First-principles data

r2SCAN+D4 run on ScOAt [Pmmn] finished: density = 6.17 g/cm³, E_hull (compound itself excluded from the hull) = 37 meV/atom
r²SCAN run on Mg2GeO4 [Imma] finished: density = 4.26 g/cm³, E_hull (compound itself excluded from the hull) = 52 meV/atom, cohesive energy = 5.18 eV atom⁻¹ [observed: Mg2GeO4 (olivine, Pnma): density = 4.029 g/cm³ (single crystal, 298 K)]
r2SCAN+rVV10 run on KBiO2 (potassium bismuth oxide) [R-3m] finished: density = 6.77 g/cm³, E_hull (compound itself excluded from the hull) = 114 meV/atom, cohesive energy = 3.72 eV atom⁻¹
r2SCAN+rVV10 run on Bi3SI3 [P21/m] finished: density = 6.38 g/cm³, E_hull (compound itself excluded from the hull) = 35 meV/atom, cohesive energy = 2.53 eV atom⁻¹
r²SCAN run on Li2PbO3 (lithium lead oxide) [C2/c] finished: density = 6.98 g/cm³, E_hull (compound itself excluded from the hull) = -36 meV/atom, cohesive energy = 4.00 eV atom⁻¹
r²SCAN run on MoRu [Pmma] finished: density = 11.24 g/cm³, E_hull (compound itself excluded from the hull) = 114 meV/atom, cohesive energy = 5.88 eV atom⁻¹, total DOS at the Fermi energy = 1.12 per eV per atom
r²SCAN run on KNbO3 (potassium niobium oxide) [Amm2] finished: density = 4.59 g/cm³, E_hull (compound itself excluded from the hull) = -65 meV/atom, cohesive energy = 5.94 eV atom⁻¹ [observed: density = 4.64 g/cm³ (rhombic)]
r²SCAN run on Hg2Zn2(SO4)3 [C2/c] finished: density = 5.23 g/cm³, E_hull (compound itself excluded from the hull) = 44 meV/atom, cohesive energy = 3.80 eV atom⁻¹